Crystal  Space group  Functional  Result
Ca2Bi2O5  P-1, triclinic  r2SCAN  C11 107 GPa; C12 24.7 GPa; C13 28.5 GPa; C22 69.4 GPa; C23 35.9 GPa; C33 99.6 GPa
LaTiPt2Al  I-4m2, tetragonal  r2SCAN  C11 157 GPa; C12 116 GPa; C13 109 GPa; C33 175 GPa; C44 29.4 GPa; C66 32.3 GPa
C4H11BBrF4N  P21/m  r2SCAN+rVV10  C44 7.6 GPa; C55 7.4 GPa; C66 11.7 GPa; C15 -1.5 GPa; C25 0.6 GPa; C35 -0.6 GPa
HoCuGe  P63mc, hexagonal  r2SCAN  C11 207 GPa; C12 68.1 GPa; C13 70.2 GPa; C33 98.5 GPa; C44 77.1 GPa
PtSc6Se5  C2/m  r2SCAN  C11 134 GPa; C12 35.7 GPa; C13 42.4 GPa; C22 137 GPa; C23 44.0 GPa; C33 121 GPa
Sr2Ag3Sn  Cm, monoclinic  r2SCAN  C46 2.6 GPa
monoclinic InVO4  C2/m  r2SCAN  C11 190 GPa; C12 118 GPa; C13 88.6 GPa; C22 183 GPa; C23 84.5 GPa; C33 232 GPa
C22H30N2O12  P-1, triclinic  r2SCAN+rVV10  C24 3.3 GPa; C25 0.7 GPa; C26 11.4 GPa; C34 -5.4 GPa; C35 -22.2 GPa; C36 0.1 GPa
Mn3GeO4  Pmn21, orthorhombic  r2SCAN+U  C44 2.3 GPa; C55 14.1 GPa; C66 33.6 GPa
ZnHPO4·H2O  P-1, triclinic  r2SCAN+rVV10  C44 19.5 GPa; C55 23.7 GPa; C66 25.7 GPa; C14 2.7 GPa; C15 -1.3 GPa; C16 -0.1 GPa
Ba2Cu5Al5  Amm2, orthorhombic  r2SCAN  C11 135 GPa; C12 34.4 GPa; C13 57.1 GPa; C22 127 GPa; C23 44.2 GPa; C33 102 GPa
Sr2Pd7ZnP3  I-4m2, tetragonal  r2SCAN  C11 177 GPa; C12 74.1 GPa; C13 101 GPa; C33 183 GPa; C44 55.5 GPa; C66 30.6 GPa
Y2NiZnSi2  Pmm2, orthorhombic  r2SCAN  C44 68.3 GPa; C55 58.2 GPa; C66 61.7 GPa
C8H10BaN4O8  P-1, triclinic  r2SCAN+rVV10  C11 31.4 GPa; C12 25.4 GPa; C13 28.8 GPa; C22 101 GPa; C23 37.0 GPa; C33 70.3 GPa
V5Ir4Pt  P4/mmm, tetragonal  r2SCAN  C11 500 GPa; C12 105 GPa; C13 206 GPa; C33 436 GPa; C44 153 GPa; C66 65.2 GPa
GaPTeSe3  P1, triclinic  r2SCAN+rVV10  C24 -4.5 GPa; C25 3.0 GPa; C26 -2.6 GPa; C34 -2.9 GPa; C35 3.2 GPa; C36 1.2 GPa
Y2Co2SnSiC  Cm, monoclinic  r2SCAN  C46 6.5 GPa
IrCu5Al6  Immm, orthorhombic  r2SCAN  C11 259 GPa; C12 143 GPa; C13 51.3 GPa; C22 187 GPa; C23 133 GPa; C33 281 GPa
Rb2C6O4Br2·2H2O  P21/c, monoclinic  r2SCAN+rVV10  C46 -3.4 GPa
CrMoTe4  P1, triclinic  r2SCAN+rVV10  C45 -10.3 GPa; C46 3.5 GPa; C56 -3.5 GPa
Sc2HfSe4  Cmmm, orthorhombic  r2SCAN  C44 36.6 GPa; C55 59.9 GPa; C66 34.2 GPa
Sc8C5  C2/m, monoclinic  r2SCAN  C11 193 GPa; C12 35.0 GPa; C13 34.6 GPa; C22 213 GPa; C23 78.6 GPa; C33 215 GPa
Y2AuSb4  P-4m2, tetragonal  r2SCAN+rVV10  C11 117 GPa; C12 63.1 GPa; C13 54.6 GPa; C33 98.6 GPa; C44 31.7 GPa; C66 46.4 GPa
MgMn6GaGe5  Cm, monoclinic  r2SCAN  C11 150 GPa; C12 21.6 GPa; C13 51.4 GPa; C22 127 GPa; C23 48.4 GPa; C33 216 GPa